Computed values

When the (100) surface of alpha-V2O5 (Pmmn) (5.3 Å film) is calculated with HSE06 hybrid DFT, the ionization energy is 9.64 eV.